DFT results

compound & space group & theory & result \\
\hline
Al4MgY5 & P4/mmm, tetragonal & DFT-r2SCAN & maximum ρλ over the transport axes 60.4 ×10⁻¹⁶ Ω m² \\
Sn6Au3Co & P21/c, monoclinic & DFT-r2SCAN & electronic density of states N(EF) with SO coupling 0.41 per eV per atom \\
Ir4YLaSi4 & P4/mmm, tetragonal & DFT-r2SCAN & mean atoms-in-molecules (AIM) charge on La 1.57 e; mean atoms-in-molecules (AIM) charge on Y 1.80 e; mean atoms-in-molecules (AIM) charge on Ir -1.56 e; mean atoms-in-molecules (AIM) charge on Si 0.72 e \\
PbAg2Rb3Cl9 & P-3m1, trigonal & r²SCAN+rVV10 & lightness (L*) 29; CIELAB a* 34; b* 13; C* (CIELAB color) 36 \\
ZnCr4Se8 & F-43m & DFT-r2SCAN & net magnetization 0.42 T; spin polarization at the Fermi level 61 % \\
SiSe2 & P21/c, monoclinic & r²SCAN+rVV10 & electron effective mass m* (in-plane) 0.44 m_e; electron effective mass for density of states calculations 1.1 m_e; 300 K effective density of conduction-band states NC 3e+19 per cm³; energy distance from the lowest conduction band to the next 0.00 eV; hole effective mass mh* 2.2 m_e; in-plane effective mass of holes 1.5 m_e \\
VSe2 & P21/m & r²SCAN+rVV10 & mean atoms-in-molecules (AIM) charge on V 1.40 e; mean atoms-in-molecules (AIM) charge on Se -0.70 e \\
Al7CuSr2 & P-4m2, tetragonal & DFT-r2SCAN & mean atoms-in-molecules (AIM) charge on Sr 1.32 e; mean atoms-in-molecules (AIM) charge on Cu -0.99 e; mean atoms-in-molecules (AIM) charge on Al -0.24 e \\